Q: What does r²SCAN+rVV10 give for NaPtSc6I12 (R-3)?
A: The density is 5.03 g/cm³, the energy above competing phases is 6 meV/atom and the cohesive energy is 3.87 eV/atom.

Task: estimate the r2SCAN result for B2AsP (No. 29).
Answer: density 4.20 g/cm³, energy above competing phases 22 meV/atom and cohesive energy 4.93 eV/atom

Task: estimate the PBEsol result for Pb3CuRu4O14 (No. 166).
Answer: density 8.35 g/cm³ and states at Fermi level 0.73 per eV per atom

Task: estimate the r2SCAN result for Sc3HfOs8 (No. 156).
Answer: density 15.38 g/cm³, cohesive energy 7.37 eV/atom and states at Fermi level 0.848 per eV per atom

Q: What does r2SCAN give for CuAg5Zn4Ga2 (No. 25)?
A: The density is 8.95 g/cm³, the energy above competing phases is 64 meV/atom, the cohesive energy is 2.48 eV/atom and the states at Fermi level is 0.26 per eV per atom.

Q: What does r²SCAN+rVV10 give for NaLiNb2Te4 (No. 164)?
A: The density is 6.32 g/cm³, the energy above competing phases is 14 meV/atom and the cohesive energy is 4.04 eV/atom.

Q: What does r²SCAN+U give for Mg11Mo12O48 (P-1)?
A: The density is 3.84 g/cm³ and the energy above competing phases is 57 meV/atom.

Q: What does r2SCAN give for Ti4Fe3Hg2 (No. 139)?
A: The density is 9.01 g/cm³, the energy above competing phases is 43 meV/atom, the cohesive energy is 3.88 eV/atom and the states at Fermi level is 0.67 per eV per atom.